Formula & System & Functional & Remark & ¹⁷O quadrupole coupling constant (C_Q) [MHz] \\
\hline
amorphous InGaZnO4 (cooled at 3 K/ps) & O atom (bonded to 1 In, 2 Ga and 1 Zn at 1.88 to 2.41 Å), defect-free, quenched sample 8 & HSE06 on r2SCAN geometries & such values missed their lab check; a learned potential made the glass & 4.33 \\